OH-terminated amorphous HfO2 (6.7 OH nm⁻²), reaction [CH3S]* + HfCl4 → Cl* + [CH3S]HfCl3 at a full inhibitor layer of methanethiol (bound by MeSH + OH* → CH3S* + H2O; 3.3 per nm²), less one molecule per cell,, supercell area 1.19 nm², p_gas = 10 Pa | transition-state theory on optB88-vdW//r2SCAN+rVV10 (remark: not checked against measurements; from a constrained structure, not a true saddle; in the adsorbed product the ligand only bridges to the surface; one patch of a glass that a learned potential made; the true top may be higher; with estimated vibrations) | log10 of net reaction events per site per second at 150 °C, disregarding competing reactions: -0.7 | log10 of net reaction events per site per second at 250 °C, disregarding competing reactions: 3.0 | log10 of net reaction events per site per second at 350 °C, disregarding competing reactions: 3.9
clean TiN(100), dicarbonyl(methylcyclopentadienyl)(nitrosyl)molybdenum adsorbed on a full inhibitor layer of aniline (bound by aniline → C6H6N* + ½ H2; 4.5 per nm²), supercell area 1.78 nm², p_gas = 10 Pa | transition-state theory on rev-vdW-DF2//r2SCAN+rVV10 (remark: not checked against measurements; its electronic state is in doubt; with estimated vibrations) | log10 of the equilibrium fractional coverage of the molecular (non-dissociated) precursor state at 250 °C, ignoring its reactions: -10.7